[GLLB-SC] LiBaGaP2 [I-4m2], +2% uniaxial strain along [001]: CBM effective mass = 0.38 m_0
[LDA] gallium aluminum indium arsenide (Ga₄AlIn₃As₈) [R3m] (remark: doubtful: the k-mesh, or the interpolation on it, may be too coarse): Hill-averaged Poisson ratio = 0.284, calculated Vickers hardness (empirical relation) = 4.786 GPa, longitudinal sound velocity v_l (polycrystalline) = 4.413 km s⁻¹, v_t (polycrystal) = 2.422 km s⁻¹, elastic Debye temperature θ_D = 278.7 K
[r2SCAN] Ti2PtSe2Te4 [P3m1]: average DOS within approximately ±0.2 eV of the Fermi level = 0.417 states/eV per atom
[PBEsol] L12-ordered NiPt₃: formation enthalpy = -0.06 eV/atom
[PET-OMat-S (machine-learned potential)] chromium copper nitride (Cr₃CuN) [Pm-3m]: elastic Debye temperature θ_D = 529.2 K
[PBE] In2 O3 S3 V2 [C2], spins alternating (010) planes: largest local spin magnetic moment μ_spin = 1.192 μB, energy relative to the solution obtained from ferromagnetic initial spins = 65.94 meV per V atom
[r2SCAN] cadmium tin telluride (CdSn₂Te₃) [P-3m1]: atomic volume = 30.9 A^3/atom
[SevenNet-0 (machine-learned potential)] O8 Si1 Ti1 Zr2 [I-4]: modulus of rigidity (Hill average) = 47.74 GPa, E_VRH = 132.5 GPa, elastic tensor component C11 = 315.1 GPa, elastic tensor component C12 = 185.2 GPa, elastic tensor component C13 = 124.3 GPa, elastic tensor component C33 = 288.8 GPa